Simulation summary

Crystal  Space group  Case  Method  Remark  Result  expt.
trigonal Cd2Zn2S3Se  P3m1, #156  +0.5% [0001] uniaxial strain  PBEsol  -  energy relative to the unstrained cell 0.139 meV/atom; uniaxial stress, positive in tension 0.456 GPa  -
tetragonal CsAg2SbTe4  I-42m, #121  -  LDA  -  computed band gap 0.00 eV  -
AlN  P63/mmc  started as NiAs type  GW (G0W0@PBE)  -  computed band gap 6.24 eV  AlN (hexagonal): band gap = 6.2 eV (300 K, direct)
tetragonal Cs6CdZnBr10  I-42m, #121  -  PET-OMAD-S (machine-learned potential)  -  bulk modulus 11 GPa  -
rhombohedral ordered Cd0.2Zn0.8S  R3m, #160  -1% [0001] uniaxial strain  PET-OMat-S (machine-learned potential)  -  energy relative to the unstrained cell 0.739 meV/atom; uniaxial stress, positive in tension -1.089 GPa  -
hexagonal HfCd2  P6_3/mmc, #194  (0001) biaxial strain, ε_∥ = +2%, ε_⊥ = 0  PET-MAD-S 1.6 (machine-learned potential)  -  energy relative to the unstrained cell 12.15 meV/atom; mean in-plane stress, positive in tension 4.513 GPa  -
1T-FeCl2  P-3m1, #164  starting from the octahedral 1T polytype  rev-vdW-DF2  -  density of states within about 0.2 eV of the Fermi level 0.805 states/eV per atom; mean Fermi velocity 1.483 10⁵ m/s; spin polarisation near the Fermi level -100 %; largest spin moment on one atom 3.498 μB; energy relative to the R-3m structure -0.64 meV/atom  FeCl2 (rhombohedral, R-3m): ordered moment = 4.5 μB (for Fe, neutron diffraction)
monoclinic MnFe3  C2/m, #12  biaxially strained by +1% in the (001) plane  PBE  doubtful  lattice constant a 8.377 Å; lattice constant b 2.500 Å; lattice constant c 4.341 Å; density 8.252 g/cm³; mean distance to the nearest neighbour 2.494 Å; shortest distance from Fe to its first shell of neighbours 2.493 Å  -
antiperovskite Mn3AlC  Pm-3m, #221  cell parameters taken from Mn3ZnC  RPBE  -  net moment 0.91 μB per atom  unstrained Mn3AlC (cubic perovskite, Pm-3m): saturation moment per atom = 0.75 μB
monoclinic Ni3Cu3Sn2  Pm, #6  -  PET-OMat-S (machine-learned potential)  -  volume 13.6 Å³ per atom  -
ScGeInTe4  I-4m2  -  rev-vdW-DF2  -  density of states within about 0.2 eV of the Fermi level 0.395 states/eV per atom  -
hexagonal Li2MnMo3O8  P6_3mc, #186  -  PBEsol  -  largest spin moment on one atom 4.417 μB  -
Hf2Au  I4/mmm  on the lattice of Hf2Cu  PBEsol  -  density of states within about 0.2 eV of the Fermi level 0.345 states/eV per atom; mean Fermi velocity 5.396 10⁵ m/s; Drude plasma energy (mean over directions) 4.102 eV; Drude plasma energy (in the basal plane) 4.058 eV; Drude plasma energy (along c) 4.189 eV; resistivity times mean free path, ρλ (mean over directions) 17.73 10⁻¹⁶ Ω m²  -
tetragonal GeS2  P4_2/nmc, #137  biaxially strained by -1.5% in the (001) plane  PBE+D3(BJ)  -  static permittivity 9.3  -
TiWSi4  Amm2  -  rSCAN  doubtful: it includes the strain energy of another functional's geometry  energy of formation -0.17 eV per atom  -
Ti3MoAl8  Imm2  -3% biaxial strain in the (001) plane  PBEsol  -  lattice constant a 3.784 Å; lattice constant b 3.806 Å; lattice constant c 24.62 Å; density 4.266 g/cm³; mean distance to the nearest neighbour 2.662 Å; shortest distance from Ti to its first shell of neighbours 2.666 Å  -